First-principles data

formula, space group, theory, atomic volume [Å3/atom]
RhSn4, P4/nbm, r²SCAN, 23.2